ordered Ca2Pb3As3O12Br0.5Cl0.5 (space group No. 147); HISS; enthalpy of mixing ΔH_mix from the P63/m end members Ca2Pb3As3O12Cl and Ca2Pb3As3O12Br -0.178 meV/atom